First-principles data

Q: What does B2GP-PLYP-D3(BJ)//ωB97X-D3(BJ) give for the gas-phase ion-pair formation e⁻ + SiH2(SiMe3) → SiH(SiMe3)⁺ + H⁻ + e⁻ (remark: not checked against measurements)?
A: The thermochemical onset at 0 K is 9.99 eV.

Task: estimate the B2GP-PLYP-D3(BJ)//ωB97X-D3(BJ) result for the gas-phase dissociative electron attachment e⁻ + Mo(iPrCp) → Mo + iPrCp⁻ (remark: not checked against measurements).
Answer: thermochemical onset at 0 K 0.67 eV

Task: estimate the PBE0-D3(BJ)//ωB97X-D3(BJ) result for the gas-phase dissociative electron attachment e⁻ + SnEt3 → SnEt2⁻ + C2H5 (remark: not checked against measurements).
Answer: thermochemical onset at 0 K 0.66 eV

Task: estimate the PBE0-D3(BJ)//ωB97X-D3(BJ) result for the electron-impact fragmentation of PF$_{4}$ gas into the cation PF$_{3}$⁺ and the atomic anion F⁻ (remark: not checked against measurements).
Answer: thermochemical onset at 0 K 10.43 eV